Computed values

With HSE06 on r2SCAN geometries, we obtain for Zn2SnO4 (P4122) with In on 12.5% of the Zn sites (3.1×10²¹ cm⁻³) (periodic array of neutral dopants, site beside 4 O, at the undoped r2SCAN lattice, site symmetry 2, no spin-orbit coupling) (remark: this method missed its lab check; another form is close in energy, and other methods may prefer it; the Fermi level is uncertain) a Fermi level relative to the valence band maximum of 4.706 eV and a blue shift of the absorption edge of 1.480 eV.